Simulation summary

We ran r²SCAN+rVV10 on the reaction SiHSiH3(g) + H* → SiH2(SiH3)* (insertion in a surface bond) at a surface Si atom on H-terminated Si(110) (1.25 nm² cell) and found that its d(Si-Si) of the new bond, product is 2.37 angstrom and its r(Si-H), bond formed, in the product geometry is 1.48 angstrom.